When orthorhombic TaVN$_2$ [Imm2] is calculated with PET-OMAD-S (machine-learned potential) (remark: without LO-TO splitting), the highest Γ-point phonon frequency is 646 cm^-1.
We ran r²SCAN+SOC on SrCu2O3 [Cmmm] (at 1.5 GPa) and found that its N(E) within ~0.2 eV of E$_F$ is 0.303 states/eV per atom.
We ran PBE+U on monoclinic AgCrAs$_2$O$_7$ [C2] and found that its volume per atom is 13.0 Å³ per atom.
We ran SevenNet-0 (machine-learned potential) on monoclinic TaW$_3$ [P2/m] and found that its G$_{VRH}$ is 45.52 GPa, its E$_{VRH}$ is 129.6 GPa, its Voigt-Reuss-Hill Poisson ratio ν$_{VRH}$ is 0.423, its longitudinal wave velocity of the polycrystalline aggregate is 4.327 km s⁻¹, its transverse acoustic velocity v$_T$ in polycrystalline form is 1.578 km s⁻¹ and its Debye temperature from elastic wave velocities is 209.0 K.
When Zn3S2Se [P3m1] is calculated with GGA-PBEsol, the calculated band gap E$_g$ is 1.39 eV.
When monoclinic Sc$_2$GeSiO$_7$ [Cm] is calculated with rigid-ion Morse (force field), the volume per atom is 12.1 Å³ per atom.
We ran GGA-PBE on Sn3STe2 [P-3m1] (+2% uniaxial strain along [0001], other dimensions held) and found that its lowest zone-center optical phonon frequency (negative if imaginary) is -68.77 cm^-1.
When rhombohedral Zr$_2$CN [R-3m] (biaxially strained by -0.75% in the (0001) plane) is calculated with PBE+SOC, the calculated band gap E$_g$ is 0.00 eV.
When monoclinic HfTa$_3$O$_8$ [C2/m] is calculated with GGA-PBEsol, the calculated band gap E$_g$ is 0.00 eV.
We ran GGA-PBEsol on orthorhombic LiAuO [Fddd] and found that its calculated band gap E$_g$ is 0.69 eV.
We ran optB88-vdW on rutile WO$_2$ (-3% biaxial (110) strain at constant perpendicular cell length) and found that its calculated band gap E$_g$ is 0.00 eV.
When rhombohedral GeSi$_2$C$_2$ [R3m] is calculated with GFN1-xTB (tight binding) (remark: doubtful: it relaxed to a cell whose proportions differ from the given one's by over 8%), the volume per atom is 14.2 Å³ per atom.